Calculated properties

r2SCAN+rVV10 shifted to the HSE06 gap run on Rb₃YSc₂Se₆ in C2/m finished: calculated optical absorption onset relative to Eg = 0.75 eV, optical absorption edge at 10 μm⁻¹ (direct transitions only) = 3.30 eV, coefficient of direct absorption for 589 nm light = 0.00 per μm, ideal PCE at 0.5 μm absorber thickness (direct transitions only) = 2.1 %
r2SCAN run on Ba₃Cu in P4/mmm finished: average volume per atom = 46 Å^3/atom
r2SCAN+rVV10 run on Sr₃BiP in Pm3̄m finished: 6s orbital population per Bi atom (occupied states) = 1.9, occupied Bi 6s band centre relative to the VBM = -9.71 eV, 6p orbital population per Bi atom (occupied states) = 4.8, occupied Bi 6p band centre relative to the VBM = -1.13 eV, 3p orbital population per P atom (occupied states) = 5.0, occupied P 3p band centre relative to the VBM = -1.87 eV
r2SCAN run on Ga7Sn in I4/mmm finished: perceptual lightness L* = 96, colour parameter a* = 0.00, CIELAB b* = 0.00, metric chroma C*ab = 0.00
r2SCAN run on La5Au2Ga in I4/mcm finished: enthalpy of formation = -0.6 eV atom⁻¹
r2SCAN run on Ba₂SrRe₂N₆ in C2/m finished: average electron effective mass = 1.30 m₀
r2SCAN shifted to the HSE06 gap with spin–orbit coupling run on bismuth tantalate in I4₁/a finished: no(589 nm) = 2.44, n (E ∥ c, λ = 589 nm) = 2.34
r2SCAN run on PrAu₂Al₂ in P4/nmm finished: Im ε_inter at ħω = 3 eV = 10, Im ε_inter at ħω = 5 eV = 8.3